Q: What does PBEsol ΔSCF on r²SCAN+rVV10 geometries give for a surface O atom (bonded to H and Si, and to Al of the adsorbate; donating an H bond to O; level with the adsorbate-free surface's top heavy atom) beside intact adsorbed AlEt3 on (101)-oriented α-cristobalite SiO<sub>2</sub> with a single-silanol surface concentration of 4.9 × 10¹⁴ cm⁻² (coverage 0.61 × 10¹⁴ cm⁻²) (remark: its lab check passed, but had no case like this)?
A: The oxygen 1s ionisation energy referred to the adsorbate-free surface's vacuum level after calibration against a single measured line is 539.15 eV and the O 1s binding energy shift relative to the substrate peak is 1.21 eV.